Calculated properties

Cu2CdSnSe3S (Cm), (010) surface by DFT-r2SCAN => r2SCAN molecular adsorption energy of H₂ -0.08 eV
Ta₂HfC₃(010) slab (Immm) by DFT-r2SCAN => r2SCAN molecular adsorption energy of H₂ -0.17 eV
Dy₄Se₃(01-18) slab (R-3m) by DFT-r2SCAN => r2SCAN molecular adsorption energy of H₂ -0.17 eV
ZnHfO3 (R-3c), (01-12) surface by DFT-r2SCAN => r2SCAN molecular adsorption energy of H₂ -0.18 eV
orthorhombic lutetium tungstate(100) slab by DFT-r2SCAN => r2SCAN molecular adsorption energy of H₂ -0.17 eV
ordered Mg₀.₇₅Zn₀.₂₅Se(110) slab (P-43m) by DFT-r2SCAN => r2SCAN molecular adsorption energy of H₂ -0.23 eV
ScTi2N2 (Immm), (103) surface by DFT-r2SCAN => r2SCAN molecular adsorption energy of H₂ -0.14 eV
B2 RhY(110) slab by DFT-r2SCAN => r2SCAN molecular adsorption energy of H₂ -0.10 eV
Ga₈HfC₇(10-14) slab (R-3m) by DFT-r2SCAN => r2SCAN molecular adsorption energy of H₂ -0.10 eV
Hf3GaN (Cmcm), (130) surface by DFT-r2SCAN => r2SCAN molecular adsorption energy of H₂ -0.58 eV
ordered Mg₀.₂Hg₀.₈Te(1110) slab (I-4m2) by DFT-r2SCAN => r2SCAN molecular adsorption energy of H₂ -0.08 eV
ordered ScTe₀.₅Se₀.₅(10-14) slab (R-3m) by DFT-r2SCAN => r2SCAN molecular adsorption energy of H₂ -0.17 eV